First-principles data

1. bare TiN(100), bis(cyclopentadienyl)dimethylhafnium adsorbed, 1.16 nm² cell: r2SCAN+rVV10 change in the cell's dipole moment on adsorption (positive if its positive end points outward) 0.50 e Å, change in work function on adsorption -0.78 eV, zero-point correction to the adsorption energy 0.03 eV, harmonic entropy of adsorption (250 °C, 1 bar) -196 J/(mol K)
2. amorphous SiO2 with 4.1 OH per nm², carrying the product of O-H* + Mo(C6H6)2 → O-Mo(C6H6)(C6H6·H)*, H2 adsorbed, 1.45 nm² supercell: r2SCAN+rVV10 (remark: one patch of a glass that a learned potential made; the precursor's own reaction is doubtful; the slab has a lower form) change in the cell's dipole moment on adsorption (positive if its positive end points outward) 0.01 e Å, zero-point correction to the adsorption energy 0.07 eV, harmonic entropy of adsorption (250 °C, 1 bar) -81 J/(mol K)
3. bare (111) face of copper, 1-hexyne adsorbed, 0.88 nm² supercell: r2SCAN+rVV10 change in the cell's dipole moment on adsorption (positive if its positive end points outward) 0.39 e Å, change in work function on adsorption -0.79 eV, zero-point correction to the adsorption energy 0.00 eV, harmonic entropy of adsorption (250 °C, 1 bar) -206 J/(mol K)
4. amorphous Si3N4 with 4.3 NH2 and 4.3 NH per nm², SiH3Cl adsorbed, 1.16 nm² cell: r2SCAN+rVV10 (remark: one patch of a glass that a learned potential made; the slab has a lower form) change in the cell's dipole moment on adsorption (positive if its positive end points outward) -0.59 e Å, zero-point correction to the adsorption energy 0.10 eV, harmonic entropy of adsorption (250 °C, 1 bar) -167 J/(mol K)